Compound & Space group & System & Functional & Mean outward relaxation of the nearest neighbours around the defect [Å] & Maximum displacement of a host atom from its unrelaxed position [Å] \\
\hline
Ga₅Co₈Fe₃ & #166 & neutral Ga-on-Fe antisite defect (GaFe) (site 1 of 2), calculated in a cell of 48 atoms & r2SCAN & 0.018 & 0.023 \\